{"formula": "MoWTe4", "sg": "P-6m2, #187", "case": "biaxially strained by -1% in the (0001) plane", "xc": "LDA (VWN)", "computed band-gap energy [eV]": 0.7}